| Crystal | Space group | System | Functional | Remark | Result |
|---|---|---|---|---|---|
| rocksalt zirconium monocarbide | - | Ag(Zr), 1 out of 16 | SevenNet-l3i5 (machine-learned potential) | - | substitution energy E_sub 6.47 eV |
| InAu3Sn3 | R-3, #148 | - | SCAN+rVV10 | doubtful: it includes the strain energy of another functional's geometry | formation enthalpy -0.14 eV/atom |
| HfAuCuIn(110) surface | F-43m, #216 | 6.9 Å thick | r2SCAN | - | average nearest-neighbour interatomic distance 2.775 angstrom; vertical distance between the film's topmost and bottommost nuclei 5.226 angstrom; shortest interatomic distance 2.709 angstrom |
| Ta4AlC3 MAX phase | - | Au(Al), with 16.7% gold | PBEsol | - | DOS within ~0.4 eV of E_F 0.252 states/eV per atom |
| WAu(110) surface | Pm-3m, #221 | 13.6 Å thick | PBEsol | - | DOS within ~0.2 eV of E_F 1.039 states/eV per atom |
| monocalcium aluminate(010) surface | P2_1/m, #11 | 5.7 Å thick | HSEsol | - | E_vac − E_VBM 6.43 eV |
| Ti3W4 | - | slab cut parallel to the (0001) plane, thickness ≈ 13 Å, indexed as {111} in the underlying cubic cell | optB86b-vdW | - | calculated band gap E_g 0.00 eV |
| Mg2RhIn3 | Pmma, #51 | Mg(Rh)^0, 24-atom cell, μ_i = μ_i(pure element) | PBEsol | doubtful | formation energy E_f 2.04 eV |
| RbInPo(001) surface | Cmcm, #63 | 11.0 Å thick | HSE06 | - | calculated minimum direct band gap 1.123 eV |
| ordered AlP0.25As0.25Sb0.5 | I-4, #82 | Pb(Al), 1 out of 16 | r2SCAN | - | a 5.923 angstrom; unit-cell parameter c 11.78 angstrom; mean distance between the dopant and its 4 nearest neighbours 2.839 angstrom; atomic volume change ΔΩ/Ω_0 2.249 % |
| Sr2MnO3F(100) surface | P4/nmm, #129 | 7.6 Å thick | r2SCAN | not the ground state | largest on-site spin moment 3.314 μ_B |
| Hf6CuZn5(001) surface | Immm, #71 | 20.7 Å thick | PBEsol | - | E_vac − E_F 4.40 eV |
| MgAs2O6 | P-31m, #162 | - | PBEsol+D3(BJ) | doubtful: it includes the strain energy of another functional's geometry | formation enthalpy -1.78 eV/atom |
| Sc2Ni6Si | - | slab cut parallel to the (100) plane, approximately 8 Å thick, indexed in the ordered unit cell, with Co on the outermost Ni sites | HSEsol | - | DOS within ~0.2 eV of E_F 0.321 states/eV per atom; spin polarization near the Fermi level 12.99 %; largest on-site spin moment 1.883 μ_B |
| Co7Cu3 | P-6m2, #187 | - | MACE-MPA-0 (machine-learned potential) | - | elastic modulus C44 56.24 GPa; Hill-averaged Poisson ratio 0.319 |
| rocksalt gallium(II) telluride | - | Sb(Ga), 1 out of 16 | r²SCAN+SOC | - | DOS within ~0.4 eV of E_F 0.388 states/eV per atom |
| Ti4AuIn3 | P4/mmm, #123 | Sn(In) (site 2 of 2), 1 out of 12 | PBEsol | - | DOS within ~0.4 eV of E_F 0.926 states/eV per atom |
| ditantalum silicide | I4/mcm, #140 | Cd(Si), 1 out of 8 | HSE06 | - | substitution energy E_sub 3.90 eV |
| Sr4Sn2PO7 | Cm | close pair | SCAN0 | doubtful: it includes the strain energy of another functional's geometry | pair interaction energy (negative = attractive) -4.557 eV |
| In4Al2P5As | Cm | - | HSE06 | - | calculated widest band gap in the vicinity of the Fermi level 1.934 eV; calculated energy of the lowest unoccupied state relative to the highest occupied state 1.934 eV |
| tetraberyllium boride(100) surface | P4/nmm, #129 | 5.0 Å thick | r2SCAN | - | average nearest-neighbour interatomic distance 1.939 angstrom; vertical distance between the film's topmost and bottommost nuclei 3.856 angstrom; shortest interatomic distance 1.855 angstrom |
| MoPd2(11-20) surface | R-3m, #166 | 11.0 Å thick | r2SCAN | - | average nearest-neighbour interatomic distance 2.601 angstrom; vertical distance between the film's topmost and bottommost nuclei 9.695 angstrom; shortest interatomic distance 2.404 angstrom |
| Sc2MnFeCGe2(010) surface | Cm, #8 | 5.5 Å thick | HSE06 | - | net magnetic moment μ 0.73 μB per atom |
| ordered In0.25Al0.75As0.5Sb0.5 | R3m, #160 | - | PBEsol | - | lowest ω_opt(Γ) (< 0 if imaginary) 38.72 cm^-1 |